{"formula": "Nb_Hf in a stack of (010)-oriented m-HfO₂ between (001)-oriented TiN electrodes with an O excess of 3.7 nm⁻²", "case": "2.9 Å from the electrode's outer plane at interface 1, at a site bonded to 6 O, 9.4×10¹³ per cm²", "xc": "LAK", "remark": "one site in one model; only its sign was checked against measurements", "shift of the electron barrier (positive if the effective work function rises) [eV]": 0.00}
{"formula": "chlorine on oxygen's site in a stack of monoclinic ZrO₂(010) sandwiched between TiN(001) electrodes", "case": "2.3 Å from the electrode's outer plane at interface 1, at a site bonded to 1 Ti + 2 Zr, 9.2×10¹³ per cm²", "xc": "PBEsol", "remark": "one site in one model; includes another atom's leaving its site; the oxide holds a little charge at the Fermi level; only its sign was checked against measurements", "shift of the electron barrier (positive if the effective work function rises) [eV]": 0.01}
{"formula": "substitutional Al_Zr defect in an o-Hf₀.₅Zr₀.₅O₂ stack with TiN(111) contacts on both sides and 5.6×10¹⁴ cm⁻² of additional O", "case": "3.1 Å from the electrode's outer plane at interface 2, in the orthorhombic Hf0.5Zr0.5O2, at a site bonded to 6 O, 6.3×10¹³ per cm²", "xc": "LAK", "remark": "one site in one model; the oxide holds a little charge at the Fermi level; only its sign was checked against measurements", "shift of the electron barrier (positive if the effective work function rises) [eV]": 0.11}